DFT results

We ran GGA-PBEsol on Mg4ZnO5 [R3m] and found that its bulk modulus is 124 GPa.

We ran PET-OMat-S (machine-learned potential) on cubic Au-Cu-Pd compound AuCu4Pd [F-43m] and found that its bulk modulus is 141 GPa.

When rhombohedral Cd3Zn2Se2Te3 [R3m] is calculated with GGA-PBEsol, the bulk modulus is 47 GPa.

We ran GGA-PBEsol on trigonal cobalt indium germanide Co2InGe2 [P-3m1] and found that its bulk modulus is 135 GPa.

When rhombohedral Sr-Mg-Al compound SrMgAl2 [R3m] is calculated with GGA-PBEsol, the bulk modulus is 35 GPa.

We ran GGA-PBEsol on tetragonal Ti2N2O [I4/mmm] and found that its bulk modulus is 179 GPa.

We ran GGA-PBEsol on WPtAu [P4/nmm] and found that its bulk modulus is 243 GPa.

We ran rVV10 on cubic strontium calcium chloride Sr3CaCl8 [Pm-3m] and found that its bulk modulus is 40 GPa.

We ran MACE-MPA-0 (machine-learned potential) on trigonal hafnium titanium carbide HfTi2C3 [P3m1] and found that its bulk modulus is 167 GPa.

We ran Stillinger-Weber (force field) on Hg6SSe2Te3 [P3m1] and found that its bulk modulus is 48 GPa.

When Ni2CuIn [P4/mmm] is calculated with HSE06, the bulk modulus is 146 GPa.

We ran GGA-PBEsol on tetragonal Sc-Zr-Bi compound ScZrBi [P4/nmm] and found that its bulk modulus is 84 GPa.

When orthorhombic indium tungsten oxide InWO4 [Cmmm] is calculated with GGA-PBEsol, the bulk modulus is 200 GPa.

We ran EAM (force field) on cubic Mg-Ti-Pt-Pd compound MgTiPtPd [F-43m] and found that its bulk modulus is 154 GPa.

When periclase (MgO) is calculated with LDA, the bulk modulus is 173 GPa. In the lab, it shows a bulk modulus of 162 GPa (300 K).

When orthorhombic In3BP4 [Amm2] is calculated with GGA-PBEsol, the bulk modulus is 75 GPa.

When rhombohedral hafnium tungsten nitride HfW2N3 [R32] is calculated with GGA-PBEsol, the bulk modulus is 359 GPa.

We ran SevenNet-l3i5 (machine-learned potential) on monoclinic magnesium mercury oxide Mg5HgO6 [C2/m] and found that its bulk modulus is 148 GPa.

We ran GGA-PBEsol on monoclinic Ba-Sr-Pd-Ag compound Ba3SrPd4Ag2 [C2] and found that its bulk modulus is 56 GPa.

When tetragonal scandium cadmium silicide Sc2CdSi2 [P4/mbm] is calculated with GGA-PBEsol, the bulk modulus is 99 GPa.

We ran rVV10 on trigonal Zr3S4Te2 [P-3m1] and found that its bulk modulus is 34 GPa.

We ran GGA-PBEsol on rhombohedral lanthanum lutetium sulfide LaLuS2 [R3m] and found that its bulk modulus is 92 GPa.

When tetragonal W-Rh-Sn compound WRh6Sn [P4/mmm] is calculated with GGA-PBEsol, the bulk modulus is 264 GPa.

We ran PET-OMat-S (machine-learned potential) on tetragonal Hf-Mo-Sn compound HfMoSn [I4mm] and found that its bulk modulus is 143 GPa.